First-principles data

Crystal  Space group  Case  Functional  Total magnetic moment per cell [Bohr magnetons]  Maximum spin magnetic moment on a single atom [Bohr magnetons]
AsBiMg2O6  Cmcm  P dopant on an O site (3-fold site), 4.17% P doping  DFT (LDA)  1  0.721
Cu3PSe4  Pmn21  Co dopant on a Cu site (site 2 of 2), 1/12 substitution  hybrid DFT (HSE06)  2  1.915